r2SCAN meta-GGA gives C_i at an asymmetric Σ27 GB in bcc Mo ((1 -4 1)/(-11 -4 5), 35.4°) (stability rank 7 (of 67 sites, from the most stable down) by ML interatomic potential, 0.79 solute atoms per nm² of area) a minimum C-Mo distance of 2.07 Å, a Bader-analysis charge state of the carbon solute (negative = electrons gained) of -1.53 e and a volume of the C solute's Voronoi cell of 9.8 Å3.